Calculated properties

Task: estimate the DFT-HSE06 result for diffusion of the pair of substitutional As and a vacancy on Si sites along the Σ7 (321)[-111] symmetric tilt grain boundary in diamond-cubic Si (charge state 0) (remark: not checked against measurements).
Answer: E<sub>seg</sub> vs. the same defect in bulk Si (negative = bound) -2.52 eV